Computed values

When Na4TlCu3F12 (Im-3) is calculated with r²SCAN+U, the μ0M is 0.089 T and the spin polarization at EF is 100 %.
We ran r²SCAN on Np2PON (P3m1) and found that its μ0M is 0.83 T.
We ran r²SCAN on Sr2FeIr2 (Immm) and found that its μ0M is 0.039 T and its spin polarization at EF is -11 %.
We ran r²SCAN on YSc (Pnma) and found that its μ0M is 0.27 T and its spin polarization at EF is -9 %.
When Y2Ni5Ga4 (Fmmm) is calculated with r²SCAN, the μ0M is 0.015 T and the spin polarization at EF is 5 %.
We ran r²SCAN on MnNiCuGa (F-43m) and found that its μ0M is 0.90 T and its spin polarization at EF is 2 %.
We ran r²SCAN on Ti3MnPd4 (P4/mmm) and found that its μ0M is 0.20 T and its spin polarization at EF is -24 %.
When SrAgRu2O8 (C2/m) is calculated with r²SCAN, the μ0M is 0.18 T and the spin polarization at EF is 100 %.